TASK predicts that an O vacancy near the interface of ZrO2/SiO2 on Si(001) (1.7 Å into the amorphous SiO2 from interface 3, the second interface of SiO2 with ZrO2, at a site bonded to 2 Si) (remark: one site in one model; includes a wider rearrangement of the stack; not converged with the cell's size; the same calculation in HSE06 missed its lab check) has a Hubbard U of the defect level, U_eff, with q = +1 as the middle charge state of -2.58 eV.
DFT (r2SCAN) predicts that a Ge vacancy near the interface of SiO2 on Si0.5Ge0.5(001) strained to Si (6.4 Å into the Si0.5Ge0.5 from interface 1, at a site bonded to 2 Ge + 2 Si) (remark: one site in one model; a nearby site is lower; a lower state of another sort isn't counted; the same calculation in HSE06 missed its lab check) has a Hubbard U of the defect level, U_eff, with q = 0 as the middle charge state of 0.42 eV, a Hubbard U of the defect level, U_eff, with q = -1 as the middle charge state of 0.35 eV and a Hubbard U of the defect level, U_eff, with q = -2 as the middle charge state of 0.42 eV.
hybrid DFT (HSE06) predicts that interstitial N near the a-Al2O3/a-InGa3Zn2O8 interface (0.7 Å into the amorphous InGa3Zn2O8 from interface 2, bonded to 1 In + 2 O at charge +3, bonded to 1 Ga + 1 O + 2 Zn at charge -1) (remark: one site in one model; includes a wider rearrangement of the stack; this method missed its lab check) has a Hubbard U of the defect level, U_eff, with q = +1 as the middle charge state of 0.14 eV and a Hubbard U of the defect level, U_eff, with q = 0 as the middle charge state of 0.83 eV.
TASK gives a Si vacancy near the interface of nitrided SiO2 on Si0.75Ge0.25(110) strained to Si (distance into Si0.75Ge0.25 from interface 1: 8.5 Å, first coordination shell of 3 Ge and 1 Si) (remark: one site in one model; the same calculation in HSE06 missed its lab check) a Hubbard U of the defect level, U_eff, with q = +1 as the middle charge state of 0.21 eV, a Hubbard U of the defect level, U_eff, with q = 0 as the middle charge state of 0.62 eV, a Hubbard U of the defect level, U_eff, with q = -1 as the middle charge state of 0.36 eV and a Hubbard U of the defect level, U_eff, with q = -2 as the middle charge state of 0.34 eV.
HISS gives an O vacancy near the interface of amorphous Al2O3 on β-Ga2O3(-201) (1.1 Å into the β-Ga2O3 from interface 1, at a site bonded to 3 Ga) (remark: one site in one model; not converged with the cell's size; the same calculation in HSE06 missed its lab check) a Hubbard U of the defect level, U_eff, with q = +1 as the middle charge state of -0.83 eV.
HISS gives interstitial Ag near the a-HfO2/a-InGaZn4O7 interface (3.7 Å into amorphous InGaZn4O7 from interface 2, bonded to 4 O at charge +5 and to 3 O + 3 Zn at charge +1) (remark: one site in one model; includes a wider rearrangement of the stack; involves a charge at which the stack's own anions bond to each other; the defect moves or rebonds away from this site; its depth differs with its charge) a Hubbard U of the defect level, U_eff, with q = +3 as the middle charge state of 0.98 eV and a Hubbard U of the defect level, U_eff, with q = +2 as the middle charge state of -1.11 eV.
hybrid DFT (HSE06) predicts that interstitial O near the interface of amorphous SiO2 on amorphous InGaZnO4 (4.7 Å into the amorphous InGaZnO4 from interface 1, bonded to 1 In + 1 O + 1 Zn at charge +2, bonded to 1 Ga + 1 In + 1 Zn at charge -2) (remark: one site in one model; not converged with the cell's size; its depth differs with its charge; this method missed its lab check) has a Hubbard U of the defect level, U_eff, with q = +1 as the middle charge state of 0.21 eV and a Hubbard U of the defect level, U_eff, with q = 0 as the middle charge state of 1.29 eV.
TASK gives a Si vacancy near the interface of Al2O3 on 4H-SiC(0001) (3.3 Å into the 4H-SiC from interface 1, the Si face, (0001), of 4H-SiC against Al2O3, at a site bonded to 4 C) (remark: one site in one model; the same calculation in HSE06 missed its lab check) a Hubbard U of the defect level, U_eff, with q = -2 as the middle charge state of 0.50 eV and a Hubbard U of the defect level, U_eff, with q = -3 as the middle charge state of 0.57 eV.
DFT (r2SCAN) gives interstitial H near the interface of Al2O3 on cation-terminated In0.5Ga0.5As(001) (4.3 Å into the In0.5Ga0.5As from interface 1, the upper cation-terminated (001) face of In0.5Ga0.5As against Al2O3, bonded to 1 As at charge +1, bonded to 1 Ga at charge -1) (remark: one site in one model; its depth differs with its charge; the same calculation in HSE06 missed its lab check) a Hubbard U of the defect level, U_eff, with q = 0 as the middle charge state of -0.62 eV.
hybrid DFT (HSE06) gives interstitial O near the interface of amorphous Al2O3 on bixbyite In2O3(001) (0.0 Å into the amorphous Al2O3 from interface 2, bonded to 2 Al + 1 O at charge +2, bonded to 4 In at charge -2) (remark: one site in one model; its depth differs with its charge; this method missed its lab check) a Hubbard U of the defect level, U_eff, with q = 0 as the middle charge state of 2.10 eV.
TASK predicts that interstitial Si near the interface of Si4O5N2 on Si(001) (1.6 Å into the Si from interface 1, bonded to 5 Si at charge +2, bonded to 4 Si at charge -1) (remark: one site in one model; the defect moves or rebonds away from this site; its depth differs with its charge; the same calculation in HSE06 missed its lab check) has a Hubbard U of the defect level, U_eff, with q = +1 as the middle charge state of 0.24 eV.
DFT (r2SCAN) gives a Si vacancy near the interface of a Hf0.5Zr0.5O2/SiO2 stack on Si(001) (Si side of interface 1 (upper Si(001) face adjoining SiO2), depth 1.7 Å, site with 4 Si neighbors) (remark: one site in one model; a nearby site is lower; a lower state of another sort isn't counted; the defect moves or rebonds away from this site; includes a wider rearrangement of the stack; the same calculation in HSE06 missed its lab check) a Hubbard U of the defect level, U_eff, with q = 0 as the middle charge state of 1.45 eV.
DFT (r2SCAN) gives arsenic vacancy near the HfO2/GaAs(110) interface (IF 1, upper (110) GaAs face against HfO2, depth 3.1 Å in GaAs, NN: 4 Ga) (remark: one site in one model; the defect moves or rebonds away from this site; not converged with the cell's size; the same calculation in HSE06 missed its lab check) a Hubbard U of the defect level, U_eff, with q = -2 as the middle charge state of -0.55 eV.
HISS predicts that an Al vacancy near the SiO2/Al0.25Ga0.75N interface, polar faces of Al0.25Ga0.75N (Al0.25Ga0.75N side of interface 1 (metal face (0001), against SiO2), 5.9 Å deep, coordinated by 4 N) (remark: one site in one model; the defect moves or rebonds away from this site; includes a wider rearrangement of the stack; not converged with the cell's size; an unsure charge correction; the same calculation in HSE06 missed its lab check) has a Hubbard U of the defect level, U_eff, with q = +3 as the middle charge state of 0.80 eV.
hybrid DFT (HSE06) gives substitutional N on an O site near the amorphous Al2O3/amorphous In3GaZn2O8 interface (at a depth of 0.1 Å in amorphous In3GaZn2O8 from interface 1, with 1 Al, 1 Ga and 1 In nearest neighbors) (remark: one site in one model; not converged with the cell's size; this method missed its lab check) a Hubbard U of the defect level, U_eff, with q = 0 as the middle charge state of 0.08 eV.
HISS predicts that Si on Hf's site near the interface of monoclinic HfO2(001) on amorphous SiO2 (site 0.4 Å inside monoclinic HfO2, counted from interface 2, coordinated to 7 O) (remark: one site in one model; includes a wider rearrangement of the stack; the same calculation in HSE06 missed its lab check) has a Hubbard U of the defect level, U_eff, with q = 0 as the middle charge state of 4.63 eV.